Calculated properties

PBEsol + dilute-defect thermodynamics predicts that a silicon-on-zirconium antisite defect (Si(Zr)) in zirconium monosilicide (Cmcm) (remark: not checked against measurements) has an apparent defect formation energy at 300 °C, stoichiometric composition of 2.97 eV, an effective defect formation energy E_f,eff from the local Arrhenius slope of concentration at 300 °C, off-stoichiometric with 0.2 at.% excess Si of 0.00 eV and an effective defect formation energy E_f,eff from the local Arrhenius slope of concentration at 300 °C, off-stoichiometric with 0.2 at.% excess Zr of 7.84 eV.

harmonic transition-state theory on optB88-vdW//rev-vdW-DF2 gives the carbon-depositing step CHC* → CH* + C* on silicon-terminated NiSi₂(111) (remark: the same calculation in rev-vdW-DF2 missed its lab check on barriers; the surface itself rearranges) a 200 °C forward rate constant, log10(k/s⁻¹) of -10.9, a 300 °C forward rate constant, log10(k/s⁻¹) of -6.8, a 400 °C forward rate constant, log10(k/s⁻¹) of -3.8 and a log10 of the reverse reaction rate per site in s⁻¹ at unit coverages and 300 °C of 3.5.